Calculated properties

crystal  symmetry  case  functional  remark  result
monoclinic W2Se3S  #8  -  r2SCAN+D3(BJ)  -  shortest bond length from W to its first coordination sphere 2.403 Å; distance from tungsten to the furthest atom in its first coordination sphere 2.534 Å
monoclinic TaWMo2N2  #11  -  PBEsol  -  shortest bond length from W to its first coordination sphere 2.158 Å; distance from tungsten to the furthest atom in its first coordination sphere 2.214 Å
monoclinic W2Mo2SeTe7  #6  -  PBE+D3(BJ)  -  shortest bond length from W to its first coordination sphere 2.529 Å; distance from tungsten to the furthest atom in its first coordination sphere 2.853 Å
tetragonal WMoO6  #99  under an applied pressure of 6 GPa  PBE  doubtful  shortest bond length from W to its first coordination sphere 1.769 Å
monoclinic WMo3  #10  -  r2SCAN  -  shortest bond length from W to its first coordination sphere 2.733 Å; distance from tungsten to the furthest atom in its first coordination sphere 2.739 Å
TaWSe4  C2/m  -  PBE+D3(BJ)  -  shortest bond length from W to its first coordination sphere 2.545 Å; distance from tungsten to the furthest atom in its first coordination sphere 2.553 Å
tetragonal W3MoO12  #75  (001)-plane biaxial strain: -3%, cell clamped out of plane  PBE  doubtful  shortest bond length from W to its first coordination sphere 1.735 Å
monoclinic WMo3Te8  #6  -  PBE+D3(BJ)  -  shortest bond length from W to its first coordination sphere 2.703 Å; distance from tungsten to the furthest atom in its first coordination sphere 2.865 Å
monoclinic W3GeSi5  #8  -  r2SCAN  -  shortest bond length from W to its first coordination sphere 2.592 Å; distance from tungsten to the furthest atom in its first coordination sphere 2.686 Å
monoclinic WMoSi4  #12  -  PBEsol  -  shortest bond length from W to its first coordination sphere 2.609 Å; distance from tungsten to the furthest atom in its first coordination sphere 2.620 Å
monoclinic WSi3O8  #5  -  PBEsol  -  shortest bond length from W to its first coordination sphere 1.867 Å; distance from tungsten to the furthest atom in its first coordination sphere 1.874 Å
monoclinic V2W3C2N3  #6  -  LDA  -  shortest bond length from W to its first coordination sphere 2.136 Å; distance from tungsten to the furthest atom in its first coordination sphere 2.151 Å
monoclinic HfWO5  #8  -  PBEsol  -  shortest bond length from W to its first coordination sphere 1.782 Å; distance from tungsten to the furthest atom in its first coordination sphere 2.123 Å
monoclinic WMo3S8  #8  -  PBE+D3(BJ)  -  shortest bond length from W to its first coordination sphere 2.399 Å; distance from tungsten to the furthest atom in its first coordination sphere 2.405 Å
monoclinic WTiNb2O8  #6  -  PBEsol  -  shortest bond length from W to its first coordination sphere 1.952 Å; distance from tungsten to the furthest atom in its first coordination sphere 2.046 Å
WO3  P4/nmm  +4.5% shear strain between [001] and [110]  PBE  doubtful  shortest bond length from W to its first coordination sphere 1.768 Å
W2MoS6  Cm  -  PBE+D3(BJ)  -  shortest bond length from W to its first coordination sphere 2.397 Å; distance from tungsten to the furthest atom in its first coordination sphere 2.409 Å
WReSe4  P21/m  -  PBE+D3(BJ)  -  shortest bond length from W to its first coordination sphere 2.520 Å; distance from tungsten to the furthest atom in its first coordination sphere 2.790 Å
monoclinic WMoS3Se  #8  -  PBE+D3(BJ)  -  shortest bond length from W to its first coordination sphere 2.394 Å; distance from tungsten to the furthest atom in its first coordination sphere 2.527 Å
TaWC  C2/m  -  PBE  -  shortest bond length from W to its first coordination sphere 2.135 Å; distance from tungsten to the furthest atom in its first coordination sphere 2.141 Å
monoclinic WMoPt2  #6  -  r2SCAN  -  shortest bond length from W to its first coordination sphere 2.714 Å; distance from tungsten to the furthest atom in its first coordination sphere 2.933 Å
monoclinic W4Se3Te5  #6  -  r2SCAN+D3(BJ)  -  shortest bond length from W to its first coordination sphere 2.528 Å; distance from tungsten to the furthest atom in its first coordination sphere 2.842 Å
monoclinic SnWO5  #6  [001], [010] shear strain component = +1.5%  PBEsol  -  shortest bond length from W to its first coordination sphere 1.800 Å; distance from tungsten to the furthest atom in its first coordination sphere 2.045 Å